First-principles data

A neutral vacancy on the gallium sublattice (site 5 of 8) in Ga8TeSe5S2 (P3m1) (simulation box of 48 atoms) was studied in r2SCAN+D3(BJ), where its average outward movement of the atoms coordinating the defect site equals -0.281 angstrom and its maximum change in position of a host atom equals 1.302 angstrom. A neutral vacancy on the sulfur sublattice (site 1 of 5) in Zn6HgS5Se2 (R3m) (simulation box of 42 atoms) was studied in r²SCAN, where its average outward movement of the atoms coordinating the defect site equals -0.224 angstrom and its maximum change in position of a host atom equals 0.688 angstrom.